Compound  Space group  Method  Remark  Result
IrSnSr2O6  C2/m  r2SCAN  -  ρ 7.538 g cm⁻³; average distance from each atom to its closest neighbor 2.103 angstrom; lattice constant a 9.800 angstrom; unit cell dimension b 5.605 angstrom; unit-cell parameter c 5.715 angstrom; cell angle beta (conventional cell) 125.2 degrees
SnSiO4  R3m  HSE06  doubtful: the cells may differ in a second way, such as a distortion that only some of them made, so their differences needn't come from the stated change  ρ 3.029 g cm⁻³
In5Cu3Ag2  P3m1  PBEsol  -  ρ 8.540 g cm⁻³; average distance from each atom to its closest neighbor 2.755 angstrom; lattice constant a 3.154 angstrom; unit-cell parameter c 22.12 angstrom; average nearest-neighbor distance at the 6-coordinate Ag site 2.941 angstrom
Ni3Te4  R-3m  PBEsol  -  ρ 8.319 g cm⁻³; average distance from each atom to its closest neighbor 2.562 angstrom; lattice constant a 3.711 angstrom; unit-cell parameter c 34.47 angstrom; average nearest-neighbor distance at the 6-coordinate Ni site 2.600 angstrom